amorphous InGaZnO₄ generated with a cooling rate of 270 K/ps, O atom (bonded to 2 In and 2 Ga; 2.64 Å from the defect) at an O vacancy (charge 0; the missing O was bonded to 2 In and 1 Ga; nearest metals In at 1.7 Å, In at 2.1 Å, Ga at 2.4 Å, Ga at 3.1 Å and Ga at 3.4 Å) | HSE06 on r²SCAN geometries (remark: such values missed their lab check; a learned potential made the glass; the structure isn't a minimum in HSE06) | ¹⁷O C_Q -2.63 MHz